Calculated properties

With r²SCAN-D4//ωB97X-D3(BJ), we obtain for dissociative ionization of gas-phase Rh(O)H₂ by electron impact to give Rh(O)H⁺ + H + 2e⁻ (remark: not checked against measurements) a thermochemical onset at 0 K of 11.61 eV.

With r²SCAN+rVV10, we obtain for Mo(CO)6 adsorbed on a full inhibitor layer of thiophene (bound by thiophene → C4H4S*; 2.7 per nm²) on bare W(110) surface (1.48 nm² cell) a d(O_mol···H_inh), shortest of 2.45 angstrom, a height of the precursor Mo atom above the topmost heavy atom of the undisturbed layer of 3.3 angstrom and an adsorbate net charge from Bader analysis of -0.05 e.